DFT results

At the hybrid DFT (HSE06) level, wurtzite GaN with Mg on 25% of the cation sites and Mo on 8.33% of the cation sites (stress-free, one quasi-random Ga32Mg12Mo4N48 cell) (remark: this method missed its lab check) shows a calculated electronic band gap (counting any defect levels) of 1.4 eV.
According to RPBE//rev-vdW-DF2, CH2CHCCH on the silicon-terminated PtSi(011) surface, Miller index referred to axes b < a < c (remark: the same calculation in rev-vdW-DF2 missed its lab check on binding energies) has an adsorption free energy in the harmonic approximation at 200 °C and 10 Pa of -0.67 eV, an adsorption free energy in the harmonic approximation at 300 °C and 10 Pa of -0.38 eV and an adsorption free energy in the harmonic approximation at 400 °C and 10 Pa of -0.09 eV.
According to r2SCAN+rVV10, an adsorbed Cu monomer on Si(100)-(2×1) with one H at each end of every surface dimer (remark: this method missed its lab check on metal adatoms; the adatom is metastable, as it's lower once it enters or rearranges the surface; may depend on the cell and k-mesh) has an adatom adsorption energy, E_ads = E(slab+atom) − E(slab) − E(atom) of -1.797 eV.
According to DFT (PBEsol), the (2 1 -1) surface of WSi2 (C11b structure, unreconstructed, vicinal to (110), third lowest-energy edge termination in PBEsol at midway chemical potentials, whose least coordinated atom is W with 5 neighbours, with 1 fewer Si atom per period than the crystal and its terraces would have) (remark: not checked against measurements) has a work function φ of 3.9 eV.